Simulation summary

reactant complex of the gas-phase oxidative addition Ir(hfac)(CO) + NH3 → IrH(hfac)(NH2)(CO), singlet; hfac: hexafluoroacetylacetonate
functional: ωB97X-D3(BJ)
S_rel (298 K, 1 bar, separated reactants as zero): -152.8 J/(mol K)
net charge of the first reactant fragment from Hirshfeld population analysis: -0.33 e

conversion of SiH2N(C(CH3)(NCH(CH3)2))(CH(CH3)2) adsorbed on Cu(111) into surface-bound SiHN(C(CH3)(NCH(CH3)2))(CH(CH3)2) and one hydrogen adatom
functional: optB88-vdW//rev-vdW-DF2
remark: not checked against measurements
reaction energy at infinite separation of the adsorbed species: 0.28 eV

alpha-quartz SiO2 (space group P3221), Fe on Si's site
functional: DD-RSH-CAM
remark: less sure for a partly filled d or f shell; the carriers may be the host's own; a charge may not be stable; the host's gap may be too wide; this method missed its lab check
(+2/+1) CTL above the VBM: 1.36 eV
(+2/+1) CTL below the CBM: 9.57 eV

Al(NMe2)3 adsorbed on bare Ir(111), coverage 0.98 × 10¹⁴ cm⁻², molecular state
functional: r²SCAN+rVV10
min. d(Al–Ir), adsorbate Al to surface Ir: 2.50 Å
min. d(N–Ir), adsorbate N to surface Ir: 2.17 Å
largest adsorption-induced change in Al-N bond length: 0.156 Å
largest adsorption-induced change in C-N bond length: 0.027 Å

dissociation of adsorbed SiI2 into SiI* and I* on Si-terminated t-MoSi2(112) (tetragonal)
functional: r²SCAN+rVV10//rev-vdW-DF2
remark: the same calculation in rev-vdW-DF2 missed its lab check; a pose with a barely broken bond is lower
transition-state energy relative to the adsorbed reactant: 0.06 eV

GaN(0001) with H background coverage around the reaction site, reaction NH3(g) + C2H5* → NH2* + C2H6(g) (exchange with a surface group; the molecule's H atom bonds to the surface group's C atom, and the rest of the molecule stays on the surface) at a surface Ga atom, H adatoms at 0.75 per surface atom, one of them on an adjacent Ga, 1.05 nm² cell
functional: transition-state theory on r²SCAN+rVV10
remark: not checked against measurements
log10 of the reaction rate per free site in s⁻¹ from the gas at 1 Torr and 700 °C: 2.5
log10 of the reaction rate per free site in s⁻¹ from the gas at 1 Torr and 900 °C: 2.5
log10 of the reaction rate per free site in s⁻¹ from the gas at 1 Torr and 1100 °C: 2.5
log₁₀ of the first-order rate constant for reaction from the adsorbed state, in s⁻¹, at 700 °C: 3.6
log₁₀ of the first-order rate constant for reaction from the adsorbed state, in s⁻¹, at 900 °C: 5.1
log₁₀ of the first-order rate constant for reaction from the adsorbed state, in s⁻¹, at 1100 °C: 6.2

bare, unpassivated (110) NiAl, O atom (bonded to C, and to Al of the surface) of intact adsorbed COS, areal coverage of 1.08 per square nanometer
functional: r²SCAN+rVV10
remark: at best metastable, as a reacted form is lower
interatomic distance between bonded O and C atoms: 1.30 Å
bond length between adsorbate O and surface Al: 1.86 Å
height z (z = 0 at the top heavy atom of the adsorbate-free surface): 1.9 Å

bare TiN(100), reaction MoOF4 → MoOF3* + F* at a full inhibitor layer of acetic acid (bound by AcOH → C2H3O2* + ½ H2; 5.6 per nm²), less one molecule per cell,, 1.78 nm² cell
functional: r²SCAN+rVV10
Bader atomic charge of the Ti atom taking part in the reaction, at the transition state: 2.07 e
Bader atomic charge of the Mo atom taking part in the reaction, at the transition state: 2.50 e
Bader atomic charge of the F atom taking part in the reaction, at the transition state: -0.70 e

a-SiC:H with 42 at.% H (modeled as Si40C44H60), reaction Si-Si + H2O → Si-OH + H-Si of one molecule with one Si-Si bond, at one 2.49 Å bond picked for a low product, with the attacked Si bonded to 1 H, 2 C and 1 Si, and the leaving Si to 3 C and 1 Si at angles of 98°, 107° and 135° to the bond
functional: PBE0-D3(BJ) on r²SCAN+rVV10 geometries
remark: the glass is a bond-switching model
calculated band gap at Γ of the host cell before the molecule is added: 4.47 eV
calculated zone-centre energy gap of the cell before the neighbouring molecule reacts: 4.46 eV
calculated Eg(Γ) at the transition state: 4.19 eV
calculated HOMO–LUMO gap of the product cell at Γ: 4.56 eV

one Ca atom on a perfect, vacancy-free 1H-MoS2 ML sheet (freestanding)
functional: HSE06+rVV10 on r²SCAN+rVV10 geometries
remark: not checked against measurements; assumes that the spin changes freely
penetration barrier through the sheet from the landing site: 6.12 eV

nickel disilicide (space group Fm-3m), hydrogen at an interstitial site (H_i)
functional: RPBE + defect scattering theory
remark: not checked against measurements; the real crystal may never be dilute in its defects; another form may be the real one
specific residual resistivity (dilute limit): 0.582 μΩ cm per at.%

α-titanium (space group P63/mmc), migration of the Ru_Ti–V_Ti pair, path: the lowest for long-range travel
functional: PBEsol
diffusion energy barrier: 0.69 eV